rhombohedral LiNbO₃ (R3c, rhombohedral), LiNbO₃-type phase, stretched in the [21̄1̄3] direction under uniaxial stress conditions / RPBE / true stress at 6.2% tensile strain 4.01 GPa / true stress at 7.5% tensile strain 3.47 GPa